elemental ruthenium (Ru) (P63/mmc), brittle cleavage on a (0001) plane containing an interstitial fluorine layer, F coverage 3.95 atoms nm⁻² or 1 per 4 primitive 1×1 cells, no net cell charge, cleavage through a 2.13 Å interlayer gap; r²SCAN; rigid separation energy in the large-separation limit 3.503 J m⁻²
SiO2 (amorphous, dried, strained exposed Si, 1.4 free OH/nm²), reaction O-H* + SnCl4 → O-SnCl3* + HCl, 1.45 nm² periodic slab model; rev-vdW-DF2//r2SCAN+rVV10 (remark: r2SCAN+rVV10 missed its lab check on barriers; one patch of a glass that a learned potential made; the slab has a lower form); activation energy from the adsorbed state 0.93 eV; transition-state energy referenced to the reactants at infinite separation 0.24 eV
InGaZnO4 in the amorphous phase, In atom (neighbours O at 2.10, 2.12, 2.16, 2.19, 2.22 and 2.39 Å; nearest metal In at 3.21 Å), pristine, quenched model 2; LAK ΔSCF on r2SCAN geometries (remark: not checked against measurements; a learned potential made the glass); XPS chemical shift ΔEb of the In 3d level relative to its mean in the defect-free film -0.11 eV
wet-etch step in which OH⁻(aq) breaks the Si-Si bond of SiH2(OH)-Si(SiH3)2GeH3 (cluster model of SiGe), microsolvated by 3 extra waters, 1 mol/L etchant, associative route; r2SCAN-D4/SMD//B3LYP-D4 (remark: this method missed its lab check); Gibbs free energy of the product complex relative to the separated reactants at 25 °C -87.7 kJ mol⁻¹
gaseous Pd(acac)2⁺, cation of: bis(acetylacetonato)palladium; ωB97M-V//ωB97X-D3(BJ); multiplicity of the most stable spin state 2
amorphous indium gallium zinc oxide with an atomic ratio of In:Ga:Zn = 1:3:2, Ga atom (neighbours O at 1.86, 1.93, 1.96 and 2.06 Å; H at 1.76 and 2.15 Å; nearest metal Zn at 2.86 Å; 1.76 Å from the defect) at an O vacancy holding two H (charge 0; as two H on metals; the missing O was bonded to 2 In and 1 Ga; nearest metals In at 1.8 Å, Ga at 1.8 Å, In at 2.3 Å, Ga at 3.1 Å and Ga at 3.2 Å); HSE06 ΔSCF on r2SCAN geometries (remark: not checked against measurements; a learned potential made the glass); XPS chemical shift ΔEb of the Ga 2p level relative to its mean in the defect-free film 0.50 eV
Cl interstitial in amorphous In-Ga-Zn-O (In:Ga:Zn = 4:2:3), charge -1, as a chloride ion, with Cl bonded to Zn at 2.25 Å, In at 2.73 Å, Zn at 2.74 Å; r²SCAN (remark: a learned potential made the glass); largest harmonic vibrational wavenumber with only the defect atoms free to move 303 cm⁻¹; Bader charge on that Cl atom -0.67 e
CH2CHCHC adsorbed on Al-terminated γ-TiAl(110); optB88-vdW//rev-vdW-DF2 (remark: the same calculation in rev-vdW-DF2 missed its lab check); E_f (vs. CH4(g), H2(g)) 3.86 eV